Crystal & Symmetry & Functional & Remark & Excess enthalpy over a mechanical mixture of P2 HfZrCl$_{8}$ and P2 HfZrBr$_{8}$ [meV per atom] \\
\hline
monoclinic ordered Hf$_{0.5}$Zr$_{0.5}$Br$_{2}$Cl$_{2}$ & #3 & PBE+D3(BJ) & - & 0.305 \\
triclinic ordered Hf$_{0.5}$Zr$_{0.5}$Br$_{3}$Cl & #1 & r2SCAN meta-GGA & doubtful: it includes the strain energy of another functional's geometry & 0.962 \\